{"formula": "GaBN₂", "sg": "R3m", "xc": "DSH", "calculated bandgap [eV]": 4.70}
{"formula": "Pt8SeS7", "sg": "P1", "case": "+0.8% uniaxial strain along [010]", "xc": "HSE", "calculated bandgap [eV]": 1.21}
{"formula": "Pt₃Ni₅Ge₃Si₅", "sg": "Cm", "xc": "mBEEF", "calculated bandgap [eV]": 0.00}
{"formula": "CrRu₃", "sg": "Pm3̄m", "case": "uniaxial [001] strain of +2.4%, laterally clamped", "xc": "GGA-PBEsol", "calculated bandgap [eV]": 0.00}
{"formula": "PbZn₂Se₂Te", "sg": "P3m1", "xc": "r²SCAN", "calculated bandgap [eV]": 0.59}
{"formula": "SrCa₂MoN₄", "sg": "Pmn2₁", "xc": "N12", "calculated bandgap [eV]": 2.62}
{"formula": "Hf₄B₃C", "sg": "Pm3̄m", "xc": "HSE", "calculated bandgap [eV]": 0.00}
{"formula": "In₂PdAu₃Sn₃", "sg": "P3m1", "xc": "HSE", "calculated bandgap [eV]": 0.00}
{"formula": "Gd₃AlO", "sg": "P4̄m2", "case": "at 6 gigapascals", "xc": "HSE12s", "calculated bandgap [eV]": 0.00}
{"formula": "BeCu₂SnS₄", "sg": "I4̄2m", "xc": "mBEEF", "calculated bandgap [eV]": 0.37}
{"formula": "Y₃CuS₆", "sg": "P1̄", "xc": "GGA-PBEsol", "remark": "doubtful: the gap is so narrow that the bands may be crossed or inverted", "calculated bandgap [eV]": 0.14}
{"formula": "FrKAlAgCl₆", "sg": "F4̄3m", "xc": "RS-DDH", "calculated bandgap [eV]": 4.91}
{"formula": "MgZrTe₂", "sg": "P6₃/mmc", "case": "at 2 gigapascals", "xc": "r2SCANh", "calculated bandgap [eV]": 0.67}
{"formula": "ScAg₃As₂O₈", "sg": "C2/m", "case": "under biaxial strain of +1.6% in the (100) plane", "xc": "DD-PBE0", "calculated bandgap [eV]": 3.13}
{"formula": "CoAl₂SeO₈", "sg": "Cmmm", "case": "keeping the CoAl₂TeO₈ lattice", "xc": "HSEsol", "calculated bandgap [eV]": 1.62}
{"formula": "Ag3NbSeTe3", "sg": "Ima2", "xc": "r²SCAN", "calculated bandgap [eV]": 1.23}
{"formula": "PuGa", "sg": "P4/mmm", "xc": "v2-sregTM", "remark": "not the ground state", "calculated bandgap [eV]": 0.00}
{"formula": "AgCu2In5", "sg": "Cm", "case": "-0.8% biaxial strain in the (001) plane", "xc": "HSE12", "calculated bandgap [eV]": 0.00}
{"formula": "W3Mo4", "sg": "Fmm2", "case": "-1.6% uniaxial strain along [001]", "xc": "GGA-PBEsol", "calculated bandgap [eV]": 0.00}
{"formula": "CdGeI₄", "sg": "C2/m", "case": "at 8 gigapascals", "xc": "HSE", "calculated bandgap [eV]": 2.13}
{"formula": "NbMoS₄", "sg": "R3m", "case": "[112̄0], [11̄00] shear strain component = +1.5%", "xc": "HISS", "calculated bandgap [eV]": 0.00}
{"formula": "CuAuSn", "sg": "I4/mmm", "case": "+2.4% uniaxial strain along [100]", "xc": "HSE", "calculated bandgap [eV]": 0.00}
{"formula": "V₆NiGa", "sg": "Pm3̄", "case": "keeping the Mo₆NiGa lattice", "xc": "GGA-PBEsol", "calculated bandgap [eV]": 0.00}
{"formula": "InBr3", "case": "sheet", "xc": "HLE17", "calculated bandgap [eV]": 3.40}